Calculated properties

rhombohedral ScRhF6 (R-3), fluorine vacancy
functional: HSE06 hybrid DFT
(+/0) defect level above the top of the valence band: 1.63 eV
(+/0) defect level below the bottom of the conduction band: 2.69 eV
(0/-) defect level above the top of the valence band: 4.05 eV
(0/-) defect level below the bottom of the conduction band: 0.27 eV

Ba2HfSe2S2 (I4/mmm), Hf on Ba's site
functional: r2SCAN+rVV10 with HSE06 band edges
remark: further charges may be stable
(2+/+) defect level above the top of the valence band: 1.38 eV
(2+/+) defect level below the bottom of the conduction band: 0.02 eV
(+/0) defect level above the top of the valence band: 1.40 eV
(+/0) defect level below the bottom of the conduction band: 0.01 eV